Relaxed structures from a DFT study of the aqueous cleavage of the Si-N bond of Si(NHSiH3)2(NH2)-NHSiH3 (a cluster model of silicon nitride) by water (helped by H3PO4); 3 further explicit waters

They can include metastable forms and fragments. Learned potentials proposed many of the starting structures.

An intermediate (25 H, 4 N, 8 O, 1 P and 4 Si atoms, singlet), relaxed in B3LYP-D4 in a continuum of water:
42
pbc="F F F"
N 1.33 -1.39 0.176
Si -0.166 -0.353 -0.573
N -1.254 -1.091 0.944
Si -2.127 -2.631 0.665
N -1.541 0.588 -1.217
Si -2.095 2.092 -0.596
N 1.118 0.384 -1.889
Si 0.386 1.084 -3.369
O 3.085 -1.798 -2.207
O 2.301 2.324 0.039
P 1.461 1.706 1.122
O 2.172 0.728 2.041
O 0.809 2.888 1.981
O 0.206 0.984 0.506
O -1.027 1.782 3.598
O 0.303 -0.621 3.415
O -0.436 -1.765 -1.533
H 1.814 -0.89 0.937
H 2.034 -1.621 -0.538
H -0.692 -1.131 1.815
H -2.95 -2.889 1.872
H -3.011 -2.482 -0.505
H -1.135 -3.712 0.512
H -2.215 0.103 -1.806
H -3.316 2.464 -1.367
H -1.126 3.205 -0.745
H -2.498 2.047 0.84
H 1.678 1.118 -1.416
H 1.507 1.235 -4.333
H -0.599 0.149 -3.941
H -0.168 2.418 -3.081
H 1.089 -0.176 2.992
H 4.024 -1.574 -2.303
H 0.639 -1.101 4.185
H 1.026 -2.291 0.553
H -1.936 -0.351 1.144
H 1.805 -0.339 -2.165
H -1.815 1.71 3.036
H 0.125 2.547 2.629
H -0.65 0.868 3.623
H 2.94 -2.545 -2.808
H -1.094 -1.675 -2.233

An intermediate (25 H, 4 N, 8 O, 1 P and 4 Si atoms, singlet), relaxed in B3LYP-D4 in a continuum of water:
42
pbc="F F F"
N 1.229 -1.536 0.886
Si -0.101 -0.715 -0.313
N 0.779 -1.181 -1.724
Si 1.603 -2.64 -2.15
N -1.372 0.349 -1.45
Si -2.485 1.478 -0.585
N -1.356 -1.704 0.335
Si -2.832 -2.288 -0.353
O 3.85 -0.395 -0.071
O 0.582 3.127 1.079
P 1.339 1.741 0.897
O 2.314 1.904 -0.242
O 1.885 1.245 2.207
O 0.171 0.761 0.434
O 0.828 1.917 -2.579
O -1.204 2.934 3.03
O -0.208 0.474 3.762
H 1.065 -1.273 1.863
H 2.188 -1.221 0.658
H 0.658 -0.565 -2.528
H 3.08 -2.468 -2.233
H 1.134 -3.12 -3.473
H 1.321 -3.669 -1.119
H -1.861 -0.213 -2.156
H -2.73 1.001 0.786
H -3.75 1.513 -1.352
H -1.848 2.807 -0.593
H -1.116 -2.199 1.194
H -2.616 -2.874 -1.702
H -3.382 -3.318 0.558
H -3.832 -1.201 -0.522
H 3.391 0.462 -0.236
H 4.016 -0.765 -0.95
H -0.972 2.026 3.353
H 1.238 -2.56 0.86
H 0.602 0.668 3.221
H -0.718 0.946 -1.997
H 0.589 2.835 -2.776
H -2.107 2.859 2.684
H -0.113 3.11 1.807
H 1.414 1.972 -1.784
H -0.67 -0.227 3.277
